DFT results

We ran TASK on r2SCAN geometries on S-substituted GaAlAs2 (P-4m2, 6.25% of the As sublattice, dopant concentration 1.4×10²¹ cm⁻³) (ordered alloy, neutral dopants in a periodic supercell, undoped r2SCAN lattice parameters, without SOC) (remark: the same calculation in HSE06 missed its lab check) and found that its calculated host band gap change from the same number of free electrons alone (jellium countercharge, no dopant atoms) is -0.034 eV.
When AlP (F-43m) with Se on 3.12% of the P sites (7.6×10²⁰ cm⁻³) (periodic array of neutral dopants, at the undoped r2SCAN lattice, no spin-orbit coupling) is calculated with r²SCAN (remark: the same calculation in HSE06 missed its lab check), the calculated host band gap change from the same number of free electrons alone (jellium countercharge, no dopant atoms) is -0.011 eV, the optical effective mass for the same electron doping modelled by a uniform neutralising background instead of dopants is 0.421 m₀ and the bare plasma frequency ω_p of the dopant-free host with equally many electrons in jellium is 1.58 eV.
When In2O3 in the Ia-3 structure with 1.04% substitution of O by Cl (4.8×10²⁰ cm⁻³) (neutral dopants on a regular lattice, r2SCAN cell of the dopant-free crystal, SOC off) is calculated with r²SCAN (remark: the same calculation in HSE06 missed its lab check), the calculated host band gap change from the same number of free electrons alone (jellium countercharge, no dopant atoms) is -0.009 eV, the optical band gap widening (undoped host, same electron concentration, jellium background) is 0.846 eV, the optical effective mass for the same electron doping modelled by a uniform neutralising background instead of dopants is 0.329 m₀ and the bare plasma frequency ω_p of the dopant-free host with equally many electrons in jellium is 1.41 eV.
We ran HSE06 on r2SCAN geometries on Be-substituted GaAlAs2 (P-4m2, 12.5% of the Al sublattice, dopant concentration 1.4×10²¹ cm⁻³) (ordered alloy, neutral dopants in a periodic supercell, undoped r2SCAN lattice parameters, without SOC) (remark: this method missed its lab check) and found that its calculated host band gap change from the same number of free holes alone (jellium countercharge, no dopant atoms) is -0.009 eV, its absorption-edge blueshift for the pristine host with as many holes and a uniform compensating background is 0.376 eV, its optical mass of the pristine host at the same hole density with compensating jellium is 0.494 m₀ and its unscreened plasma energy of the undoped host at the same hole concentration with a jellium background is 1.95 eV.